Calculated properties

We ran HSE06 on Hf2Zr5TaON7 in P1 (widely separated impurity pair) (remark: doubtful: it includes the strain energy of another functional's geometry) and found that its pair interaction energy E_int (negative values indicate attraction) is 0.330 eV.
When Fe8NiGa3 in C2 (widely separated impurity pair) is calculated with SevenNet-l3i5 (machine-learned potential) (remark: doubtful: the cells may differ in a second way, such as a distortion that only some of them made, so their differences needn't come from the stated change), the pair interaction energy E_int (negative values indicate attraction) is 0.015 eV.